Calculated properties

Crystal  Space group  System  measured  Theory  Theoretical band gap [eV]
CoMoAs2  P63/mmc  (10-10) surface, 14.8 Å film  -  r2SCAN+rVV10  0.00
SnPd2La2  -  film with its surfaces parallel to the (100) planes, about 12 Å thick (on the ordered crystal's own axes), with Lu for the outermost La  -  HSE06  0.00
(110) tetragonal Al5NiRu4 surface  P4/mmm  8.4 Å film  -  HSE06  0.00
monoclinic ZrSr3Ba3O8  C2/m  -  -  GW (G0W0 from HSE06)  4.80
(100) tetragonal Pd2PtHf surface  I4/mmm  9.9 Å film  -  LDA  0.00
(100) monoclinic Sn6Au3Ni2Co surface  C2/m  12.7 Å film  -  r2SCAN+rVV10  0.00
(11-20) hexagonal WZnN2 surface  P6_3/mmc  4.3 Å film  -  r2SCAN+SOC  0.34
Pb4SnSe2Te3  Imm2  -  -  HISS  0.82
(10-10) C14 Laves phase V2Ta surface  -  4.4 Å film  bulk V2Ta (C14, P63/mmc): band gap = 0 eV (a metal, no gap)  HSE06  0.00
orthorhombic LaO2  Immm  -  -  HSE06  4.50
(010) monoclinic InTeS surface  P2_1/c  10.4 Å film  -  MS-B86bl  1.07
(11-20) rhombohedral AlPd4YMg2 surface  R-3m  6.8 Å film  -  PBEsol  0.00
TiBr2  C2/m  sheet, 3 layers  -  rev-vdW-DF2  0.16
(010) monoclinic calcium monoaluminate surface  P2_1/m  7.5 Å film  -  HSEsol  5.37
AuGaS2  Cc  -  -  GW (G0W0 from r2SCAN)  2.24
(10-11) rhombohedral Sn4Cu2Ag surface  R-3m  11.2 Å film  -  HSE06  0.00